Computed values

Crystal & Case & Theory & Remark & Result \\
\hline
non-crystalline InGaZnO₄ & O atom (bonded to 2 Ga and 1 Zn; 2.91 Å from the defect) at an O vacancy (charge +2; the missing O was bonded to 1 In, 1 Ga and 2 Zn; nearest metals Zn at 1.9 Å, Ga at 2.4 Å, Zn at 2.5 Å, In at 2.6 Å and Ga at 3.4 Å) & HSE06 on r2SCAN geometries & such values missed their lab check; a learned potential made the glass; includes a lasting rearrangement of the glass & quadrupole coupling C_Q of ¹⁷O 5.93 MHz \\
HfO₂ with the monoclinic P21/c structure and 3.12% cationic substitution by Sn & stress-free, one quasi-random Hf31SnO64 cell & DFT-PBEsol & not checked against measurements & shortest edge of the pseudocubic cell 5.098 Å; middle edge of the pseudocubic cell 5.174 Å; longest edge of the pseudocubic cell 5.275 Å \\
Al dopant on the Hf site at the 180° (100) domain wall in orthorhombic Pca2_1 HfO₂ & with the tetragonal pattern kept and the polar layers in register, charge -1, defect at (0.5, 0, 0.5) of the non-polar parent's cell, one defect per 51 Å² of wall, wall moving with oxygen staying in its cation tetrahedron & HSE06 on r2SCAN+rVV10 geometries & not checked against measurements; depends on the cell's width & barrier for the same area of wall without the defect 0.337 eV \\
single F-for-O substitution in an amorphous oxide with cation composition In:Ga:Zn = 1:4:1 & at an O site originally bonded to Ga at 1.83 Å, Ga at 1.92 Å, Ga at 2.15 Å, Fermi level at the conduction band minimum, against ½F2 and ½O2 & HISS & a learned potential made the glass; not checked against measurements; one site in one model & formation energy (charge +1) 0.39 eV; formation energy (charge -1) 0.56 eV \\
SiMe2(NMe2)2 adsorbed on bare RuO2(110) & coverage 0.85 per nm², intact & r2SCAN+rVV10 & this method missed its lab check; the slab's magnetism is unchecked; the slab's magnetism is probably much exaggerated; at best metastable, as a reacted form is lower in r2SCAN+rVV10 & adsorption energy (negative if bound) -2.27 eV \\
La,Ti-codoped polar orthorhombic (Pca2_1) HfO₂ with La on 12.5% and Ti on 6.25% of the cation sites and compensating vacancies on 3.12% of the O sites & stress-free, one quasi-random Hf26La4Ti2O62 cell, lowest unconstrained path found for polarization reversal in 32 formula units & HSE06 on r2SCAN+rVV10 geometries & the polar phase is strongly distorted & calculated band gap (at the transition state) 4.66 eV \\
gaseous [ZnCl(OiPr)]2 & - & PBE0-D3(BJ) & - & dipole moment 0.06 D; HOMO energy -8.12 eV; calculated HOMO-LUMO gap 6.99 eV; zero-point energy 524.8 kJ/mol; standard entropy at 298 K 583 J/(mol K); harmonic wavenumber of the strongest infrared band 1153 cm-1 \\
the gas-phase dissociative ionization e⁻ + GaMe(NH3) → Ga(NH3) + CH3⁺ + 2 e⁻ & - & r2SCAN-D4//ωB97X-D3(BJ) & not checked against measurements & thermochemical threshold energy at 0 K 12.58 eV \\
saddle point for F migration into the Si-terminated (111) surface of NiSi₂ & 2.0 F atoms/nm², between its most stable site on the surface and that up to 2.58 Å deep & rev-vdW-DF2 & a whole plane shifted sideways, so it may depend on the slab's size & height of F above the clean surface's top atoms -1.51 Å; distance from F to the nearest Si 1.80 Å; Bader charge of F -0.97 e \\
reaction of the silicon oxynitride model cluster Si(OSiH₃)₂(NH₂)-OSiH₃ with aqueous F⁻ to break the Si–O bond & 3 further explicit waters, etchant at 1 mol/L, an alternative to the lowest path found, associative path & PBE0-D3(BJ)/SMD//B3LYP-D4 & this method missed its lab check & Gibbs energy barrier at 25 °C (largest rise from the reactants or any minimum reached first) 86.6 kJ/mol \\
amorphous Al₂O₃ surface with an OH density of 7.2 nm⁻² & reaction HfCp(OMe)3 → Hf(C5H5)(OMe)2* + OMe* (HfCp(OMe)3 = (cyclopentadienyl)trimethoxohafnium), 1.11 nm² cell, gas at 10 Pa & transition-state theory on rev-vdW-DF2//r2SCAN+rVV10 & this method missed its lab check on sticking probabilities; a lower path may exist; crowded by its periodic images; one patch of a glass that a learned potential made; the product can fall back, so it assumes a further step that takes 1 s; the slab has a lower form; with estimated vibrations & log10 of the net rate per site in s⁻¹, ignoring competing reactions (150 °C) -5.0; log10 of the net rate per site in s⁻¹, ignoring competing reactions (250 °C) -7.6; log10 of the net rate per site in s⁻¹, ignoring competing reactions (350 °C) -9.4; log10 of the net rate per site in s⁻¹, ignoring competing reactions (450 °C) -10.7 \\
amorphous TiO2 with 4.1 OH per nm² & bis(ethylcyclopentadienyl)ruthenium adsorbed on a full inhibitor layer of 3-hexyne (bound by hexyne + H* → C6H11*; 2.7 per nm²), 1.46 nm² cell, gas at 10 Pa & transition-state theory on r2SCAN+rVV10 & not checked against measurements; one patch of a glass that a learned potential made; with estimated vibrations & log10 of the equilibrium fractional coverage by the intact molecule, ignoring reactions (250 °C) -8.6 \\